DFT results

DD-PBE0 on HSE06 geometries run on gallium mononitride (GaN), iron interstitial defect, charge +3, spin 5/2, about C3v symmetry, nucleus: Ga with 4 N at 1.93 to 2.05 Å, 3.99 Å from the atom with the most spin, mean of 3 alike finished: ⁶⁹Ga quadrupole coupling constant = 33.7 MHz, local spin population from Voronoi analysis = 0.017 electrons